When SiH3Cl adsorbed on bare Si(100), with buckled dimers (p(2×2)) (coverage 0.85 per nm², intact) is calculated with r2SCAN+rVV10 (remark: this method missed its lab check; at best metastable, as a reacted form is lower in r2SCAN+rVV10), the adsorption energy (negative if bound) is -0.48 eV.
We ran ωB97M-V//r2SCAN+rVV10 on GaMe3 adsorbed on α-cristobalite SiO2(101) with 4.9 Si-CH3 per nm² (molecularly adsorbed at 0.61 per nm²) (remark: not checked against measurements) and found that its adsorption energy (negative if bound) is -0.45 eV.
We ran ωB97M-V//r2SCAN+rVV10 on CoCp2 adsorbed on fluorinated monoclinic HfO2(-111), with 18.3 F per nm² (molecularly adsorbed at 0.76 per nm²) (remark: not checked against measurements; the surface is metastable, as it has a lower form; a bond of the surface opens) and found that its adsorption energy (negative if bound) is -0.48 eV.
We ran HSE06-D3//r2SCAN+rVV10 on WF<sub>6</sub> on Si<sub>0.5</sub>Ge<sub>0.5</sub>(100)-(2×1):H, one H on every dimer atom (molecularly adsorbed at 0.82 per nm²) (remark: not checked against measurements; the gap nearly closes, so it's sensitive to the cell and method; one random arrangement of the alloy) and found that its adsorption energy (negative if bound) is -0.42 eV.
When CH<sub>2</sub>CCH<sub>2</sub>/Cu(111) is calculated with r2SCAN+rVV10//rev-vdW-DF2 (remark: the same calculation in rev-vdW-DF2 missed its lab check), the adsorption energy E<sub>ads</sub> (negative = bound) is -1.00 eV and the formation energy referenced to gas-phase CH<sub>4</sub> and H<sub>2</sub> is 4.20 eV.
When AlMe2(OiPr) adsorbed on amorphous Si3N4 with 4.3 NH2 and 4.3 NH per nm² (molecularly adsorbed at 0.86 per nm²) is calculated with r2SCAN+rVV10 (remark: not checked against measurements; one small patch, and a learned potential made the glass; counts from the monomer, though the vapour can be largely dimers; the surface is metastable, as it has a lower form), the adsorption energy (negative if bound) is -1.98 eV.
We ran optB88-vdW//rev-vdW-DF2 on H2 adsorbed on Mo(110) precovered with 7.1 F per nm² (1.12 nm² cell) (remark: the same calculation in rev-vdW-DF2 missed its lab check on clean surfaces; the layer rearranges into a higher form than its reference, and a lower one may exist) and found that its adsorption energy E<sub>ads</sub> (negative = bound) is -0.03 eV.
When F adatom on W(110) is calculated with r2SCAN+rVV10//rev-vdW-DF2 (remark: the same calculation in rev-vdW-DF2 missed its lab check), the adsorption energy E<sub>ads</sub> (negative = bound) is -5.00 eV and the formation energy referenced to gas-phase HF and H<sub>2</sub> is -1.33 eV.